Calculated properties

At the HSE06 level, MnSe (space group P-3m1) (+1% biaxial strain in the (0001) plane) shows a calculated band-gap energy of 2.7 eV. Experimentally, unstrained MnSe (NaCl type, Fm-3m) has a band gap of 2.5 eV.
At the PBEsol level, pyrite-type GeN2 (space group Pa-3) (-2% uniaxial strain along [111]) shows a 50th-percentile optical transition energy of 7.948 eV, a strain energy Es of 6.483 meV/atom and a uniaxial tensile stress (negative in compression) of -11.81 GPa.